Computed values

## LaGa2Ge2 (P-3m1), (11-20) surface, 6.6 Å film
DFT-PBEsol results
electron work function: 3.71 eV